First-principles data

At the r2SCAN+rVV10 level, tetragonal (P42/nmc) Hf0.5Zr0.5O2 with Mg on 3.12% of the cation sites and compensating vacancies on 1.56% of the O sites (clamped to the polar phase's (001) plane at -3% biaxial strain, in its own lowest orientation, one quasi-random Zr16Hf15MgO63 cell) shows a mean Bader charge on Mg atoms of 1.77 e, a mean Bader charge on Hf atoms of 2.73 e, a mean Bader charge on Zr atoms of 2.69 e and a mean Bader charge on O atoms of -1.36 e.